First-principles data

r2SCAN+rVV10 predicts that SiH3(NiPr2) adsorbed on germanium (100)-(2×1) terminated with one H per dimer atom (not dissociated, surface concentration 0.78E14 cm-2) has a shortest nonbonded distance from Si of the adsorbed species to H of the substrate surface of 2.75 Å.
r2SCAN+rVV10 gives adsorbed SiH4 on Si(111):CH3 with every surface Si site bearing one CH3 (not dissociated, surface concentration 0.87E14 cm-2) a shortest nonbonded distance from Si of the adsorbed species to H of the substrate surface of 3.06 Å and a largest change in Si-H bond length on adsorption of 0.002 Å.